Formula  Symmetry  Case  Functional  Result
ordered Mg0.2Zn0.8Te  I-4  temperature: 300  Boltzmann equation in the hybrid HSE06  average lattice thermal conductivity at 300 K (HSE06) 14.01 W/(m K); κ_L along the lowest-κ direction at 300 K (HSE06, BTE) 13.97 W/(m K); max-to-min anisotropy ratio of the phonon thermal conductivity at 300 K from HSE06 BTE calculations 1.01; mean frequency-normalised phonon linewidth at 300 K from HSE06 Boltzmann transport 1.00 %; off-diagonal share of the lattice thermal conductivity at 300 K in an HSE06 BTE calculation 1.00 %
CdSc2S4  Fd-3m  -  HSE06  ΔE_f -1.78 eV/atom
TaFeSe3  P21/m  -  Meep, on r²SCAN+rVV10  extinction ratio of the wire grid at 365 nm 20.0 dB; pass-axis transmittance of the wire grid at 365 nm 67 %
beta-gallium sesquiselenide  -  -  PBEsol, with HSE06's band energies  ambipolar carrier mobility 90 cm²/Vs